First-principles data

HSE03 run on In2B2PAs3 in Cm, -0.75% biaxial strain in the (010) plane finished: computed direct band gap = 0.275 eV
r2SCAN+D3(BJ) run on InGeS3 in C2/m, at 1.5 GPa finished: computed direct band gap = 1.233 eV
HISS run on C10H18Br2N4S2Sn in P-1, +2.4% uniaxial strain along [010] (remark: doubtful: the cells may differ in a second way, such as a distortion that only some of them made, so their differences needn't come from the stated change) finished: computed direct band gap = 5.019 eV, directionally averaged hole effective mass (harmonic mean) = 3.018 m₀
rVV10 run on C7Br5N in Pc finished: computed direct band gap = 2.632 eV
r2SCAN run on Pt4Zr3P4 in I-42m finished: computed direct band gap = 0.847 eV
MS-PBEl run on platinum(II) sulfide in P42/m, [100], [001] shear strain component = +1.5% finished: computed direct band gap = 0.387 eV; vs experiment: PtS (tetragonal, B17, P42/mmc): band gap = 0.64 eV (polycrystal, thermal gap, p-type)
PBEsol run on TlHgKCl6 in P312 finished: computed direct band gap = 2.086 eV
HSE06+D3(BJ) run on C6H16Al2Cl4N2 in P-1, pressure: 1 GPa finished: computed direct band gap = 7.290 eV, directionally averaged hole effective mass (harmonic mean) = 2.489 m₀